Task: estimate the r²SCAN+rVV10 result for the ligand transfer F* + TiCl4 → Cl* + TiFCl3, which hands Cl to a top Y atom (originally bonded to 3 O and 3 F) on fluorinated bixbyite Y2O3(111), with 3.1 F per nm² (1.94 nm² cell) (remark: not checked against measurements; the reagent may bind far more strongly at the surface's O).
Answer: adsorption energy before reaction (negative if bound) -2.60 eV

Task: estimate the HSE06 result for a complex of Al on a lattice site and Al on a lattice site (Al_Si–Al_Si) in elemental silicon (net spin 0 μB at charge 0 and 1 μB at charge -1) (remark: from an extrapolated curve; such barriers missed their lab check, and real ones can be far lower).
Answer: classical capture barrier from the configuration-coordinate curves (electron capture at charge 0) 0.07 eV and classical capture barrier from the configuration-coordinate curves (hole capture at charge -1) 0.17 eV